First-principles data

## Sc4Sb3Se (R-3m)
r2SCAN+rVV10 results
ρ: 5.43 g/cm³
formation energy ΔE_cp relative to the most competing phases: 17 meV/atom
cohesive energy: 4.80 eV atom⁻¹
density of states at the Fermi energy: 0.27 per eV per atom

## half-Heusler BiNiY (110) surface, treated as non-magnetic
DFT (r2SCAN) results
surface energy: 1.21 J m⁻²

## In3AsSe3 (Cm)
DD-RSH-CAM with spin-orbit coupling results
offset of the lowest direct gap above the band gap calculated with DD-RSH-CAM: 0.00 eV

## hafnium titanium nitride (HfTi4N4) (C2/m)
DFT (r2SCAN) results
E_f: -1.77 eV atom⁻¹

## intermetallic TiZn2Ga (110) surface (P4/mmm)
DFT (r2SCAN) results
work function: 4.16 eV

## KNaSe2O7 (P-1)
DFT (r2SCAN) results
ρ: 3.32 g/cm³
formation energy ΔE_cp relative to the most competing phases: -10 meV/atom
cohesive energy: 3.64 eV atom⁻¹

## intermetallic YbAgAl2 (0001) surface (R-3m)
DFT (r2SCAN) results
r2SCAN molecular adsorption energy of CH4: -0.15 eV

## potassium zinc selenide (K2ZnSe2) (Ibam), (130) surface plane
r2SCAN+rVV10 results
surface energy: 0.35 J m⁻²

## filled Ti2Ni-type Cu2Zr4O (111) surface
r2SCAN+rVV10 results
surface energy: 2.15 J m⁻²

## intermetallic Ba2Mg16In (R3m)
DFT (r2SCAN) results
cell volume per atom: 26.4 Å³/atom

## Hf8C7 (Fm-3m)
DFT (r2SCAN) results
E_f: -1.03 eV atom⁻¹

## intermetallic Y2Co2Ga (Immm), treated as non-magnetic
DFT (r2SCAN) results
ρ: 6.70 g/cm³
cohesive energy: 4.37 eV atom⁻¹
density of states at the Fermi energy: 0.896 per eV per atom

## AlHf2N MAX phase
hybrid DFT (HSE06) results
ρ: 10.55 g/cm³
formation energy ΔE_cp relative to the most competing phases: 15 meV/atom

## TiRh2Sn2 (Pmmn), (011) surface
DFT (r2SCAN) results
surface energy: 1.19 J m⁻²

## MgSeO4 (Cmcm)
NEVPT2 results
Ni²⁺ ³A_2 → ³T_2 transition energy: 0.875 eV
position of the ³A_2(³F) → ³T_1(³F) band of Ni²⁺: 1.53 eV
Ni²⁺ ³A_2 → ³T_1(P) transition energy: 3.19 eV

## intermetallic LaPd2Ga (101) surface (Pnma)
DFT (r2SCAN) results
r2SCAN molecular adsorption energy of H2S: -0.73 eV

## rhodium gallium germanide (RhGaGe) (P21/m), (100) surface plane
DFT (r2SCAN) results
r²SCAN adsorption energy of H: 0.014 eV

## PZT 20/80 (Pb5ZrTi4O15) (Cmm2)
HSEsol results
net spin moment: 0.00 Bohr magnetons per atom

## AgCuCdSiS4 (I-4), (110) surface
r2SCAN+rVV10 results
surface energy: 0.72 J m⁻²

## cesium neodymium sulfide (CsNdS2) (P63/mmc), neutral S vacancy
r2SCAN+rVV10 results
remark: 4f moments left out
vacancy-induced change in total magnetic moment: 0.98 Bohr magnetons

## Mn15HgO4F24 (Cm)
r2SCAN+U results
ρ: 4.76 g/cm³

## CdPb2TeO6 (C2/c)
hybrid DFT (HSE06) results
calculated band gap: 3.28 eV

## intermetallic RuIr2 (101) surface (Immm)
DFT (r2SCAN) results
surface energy: 2.63 J m⁻²

## ordered ZnSe0.2S0.8 (I-4m2)
a calculation of effective masses (r2SCAN on HSE06's structure, without spin-orbit coupling) results
VB1–VB2 splitting at the VBM: 0.00 eV

## CrB-type yttrium monosilicide, O interstitial
DFT (r2SCAN) results
binding energy of a single interstitial O atom: 4.41 eV
ΔV on adding one O atom: 6.7 Å³
M_tot(host cell + one O atom) − M_tot(host cell): 0.00 Bohr magnetons

## zirconium copper silicide (Zr3Cu4Si2) (P-62m), (11-21) surface plane
RPBE results
RPBE adsorption energy of H: -0.83 eV

## Ga31MoSb24As8 (Cm)
r2SCAN+rVV10 results
shear modulus: 33 GPa
E-modulus: 82 GPa

## mercury cadmium telluride (HgCd2Te3) (Cc)
HSE06 with spin-orbit coupling where it matters, at 300 K results
valence-band DOS effective mass m_d* from HSE06: 0.70 m_0

## Mg2Si2As3P (C2)
G0W0@r2SCAN (with r2SCAN's spin-orbit coupling added) results
calculated spin-orbit-corrected G0W0 minimum direct gap: 2.11 eV
calculated energy of the minimum direct gap above E_g in G₀W₀ with SO coupling: 0.00 eV

## ordered Mg0.2Hg0.8Te (I-4)
r2SCAN+rVV10 results
shear modulus: 13 GPa
E-modulus: 36 GPa

## W2NbMnLi4O12 (P1)
DFT (r2SCAN) results
largest atomic magnetic moment: 3.21 Bohr magnetons
μ_0M: 0.00 T
lowest energy among non-FM spin configurations, referenced to FM: -5 meV per magnetic atom

## thallium mercury tin selenide (Tl2HgSnSe4) (I-42m), carriers: electrons
HSE06 with spin-orbit coupling where it matters, at 300 K results
electron density-of-states effective mass (HSE06): 0.51 m_0